Formula	Space group	Case	Theory	Result
WC-type MoP	-	(11-20) facet, 6.4 Å thin film	LDA	mean distance to the nearest neighbour 2.384 Å; distance between the film's outermost nuclei 5.029 Å; shortest distance between two atoms 2.351 Å
Ge1 P2 Pb1	#156	-	r2SCAN+D3(BJ)	lattice constant a 3.801 Å; lattice constant c 8.685 Å; density 5.224 g/cm³; mean distance to the nearest neighbour 2.406 Å; mean distance from Ge to its 4 nearest neighbours 2.378 Å